{"compound": "Al(N(CH3)3) adsorbed on Mo(110)", "method": "r²SCAN+rVV10//rev-vdW-DF2", "remark": "the same calculation in rev-vdW-DF2 missed its lab check", "formation energy (against Al(s), CH4(g), NH3(g) and H2(g)) [eV]": 0.80}
{"compound": "Ru(acac) adsorbed on Ru(10-11)", "system": "acac: acetylacetonate", "method": "rev-vdW-DF2", "remark": "this method missed its lab check; close to its periodic image, so may depend on the cell's size", "formation energy (against Ru(s), CH4(g), H2O(g) and H2(g)) [eV]": 4.08}
{"compound": "cyclo[CCHCHCHCH] adsorbed on Ir(211)", "method": "rev-vdW-DF2", "remark": "this method missed its lab check", "formation energy (against CH4(g) and H2(g)) [eV]": 4.02}
{"compound": "star-C4 adsorbed on Rh(111)", "system": "star-C4: three bare carbon atoms around a fourth", "method": "rev-vdW-DF2", "remark": "this method missed its lab check", "formation energy (against CH4(g) and H2(g)) [eV]": 7.20}
{"compound": "interstitial oxygen in amorphous InGaZnO₄", "system": "at a site where it rests at charge 0 as a peroxide ion, with O bonded to In at 2.15 Å, Ga at 2.20 Å, In at 2.30 Å, and O bonded to Ga at 1.95 Å, Zn at 2.13 Å, Fermi level at the conduction band minimum, against ½O2", "method": "r2SCAN meta-GGA", "remark": "a learned potential made the glass; not checked against measurements, and a related check on crystals missed; a single hole may be bound too weakly; one site in one model; includes a lasting rearrangement of the glass", "formation energy (charge -1) [eV]": 0.46}